Simulation summary

With PBEsol, we obtain for tetragonal Ag5 Al1 (P4/mmm) (at a pressure of 1.5 GPa) a mean density of states in a window of roughly ±0.2 eV centred on EF of 0.284 states/eV per atom.
With optB88-vdW, we obtain for cubic Nb3 Ru1 (Fm3̄m) a mean density of states in a window of roughly ±0.2 eV centred on EF of 0.593 states/eV per atom and an average band velocity magnitude at EF of 5.254 10⁵ m/s.
With WC, we obtain for cubic Al1 Co4 Nb1 (F4̄3m) a mean density of states in a window of roughly ±0.2 eV centred on EF of 1.219 states/eV per atom.
With SCAN+rVV10, we obtain for Pb3GeSi6 (R3m) a mean density of states in a window of roughly ±0.2 eV centred on EF of 0.099 states/eV per atom.